Simulation summary

Formula, Symmetry, Theory, Mean distance from the Tl site to its 4 nearest neighbours [Å]
Tl3Ga3Se4Te2, Cm, r2SCAN+D3(BJ), 2.769